Computed values

formula & case & functional & remark & result \\
\hline
SiH2I2/Si-terminated CoSi2(111) with an Cl precoverage of 9.0 nm⁻² & 1.12 nm² cell & rev-vdW-DF2 & this method missed its lab check on clean surfaces; the surface itself rearranges; may include a further rebuilding of the surface & adsorption energy (negative if bound) -0.38 eV; change in adsorption energy from the clean surface (positive if weaker) 0.15 eV \\
SiH3Cl adsorbed on Si-terminated tetragonal WSi2(112) precovered with 4.8 CH3 per nm² & 1.24 nm² cell & r²SCAN+rVV10//rev-vdW-DF2 & the same calculation in rev-vdW-DF2 missed its lab check on clean surfaces & adsorption energy (negative if bound) -0.25 eV; change in adsorption energy from the clean surface (positive if weaker) 0.10 eV \\
AlH3(N(CH3)3) adsorbed on Rh(111) precovered with 1.9 acac per nm² & 1.57 nm² cell, acac: acetylacetonate & r²SCAN+rVV10//rev-vdW-DF2 & the same calculation in rev-vdW-DF2 missed its lab check on clean surfaces; it may split as it lands; the slab's lower magnetic state isn't used & adsorption energy (negative if bound) -4.24 eV \\
RhF5 adsorbed on the Si-terminated (011) surface of MnP-type RhSi (axes b < a < c) with 7.6 F per nm² adsorbed beforehand & 1.58 nm² cell & r²SCAN+rVV10//rev-vdW-DF2 & the same calculation in rev-vdW-DF2 missed its lab check on clean surfaces; the surface itself rearranges; the layer rearranges into a higher form than its reference, and a lower one may exist; an adsorbed state may be short-lived; the search may have missed a lower arrangement of the layer & adsorption energy (negative if bound) -4.62 eV; change in adsorption energy from the clean surface (positive if weaker) 2.78 eV \\
RuCp2 adsorbed on fluorinated bixbyite Y2O3(111), with 9.3 F per nm² & coverage 0.52 per nm², intact & HSE06-D3//r²SCAN+rVV10 & not checked against measurements; one of several forms of this termination & adsorption energy (negative if bound) -0.71 eV \\
B2H6 on the bare aluminum (111) surface & coverage 0.91 per nm², intact & vdW-DF2 & the same calculation in r2SCAN+rVV10 missed its lab check & adsorption energy (negative if bound) -0.22 eV \\
AsH3 adsorbed on amorphous Al2O3 with 7.2 F per nm² & coverage 0.90 per nm², intact & r²SCAN+rVV10 & not checked against measurements; one small patch, and a learned potential made the glass; the surface is metastable, as it has a lower form & adsorption energy (negative if bound) -0.70 eV \\
adsorbed Ru(CO)4 on the mixed Ru/Si-terminated (110) surface of CsCl-type RuSi with a precoverage of 5.1 Cl atoms per nm² & 0.97 nm² cell & optB88-vdW//rev-vdW-DF2 & the same calculation in rev-vdW-DF2 missed its lab check on clean surfaces; the layer rearranges into a higher form than its reference, and a lower one may exist & adsorption energy (negative if bound) -3.20 eV \\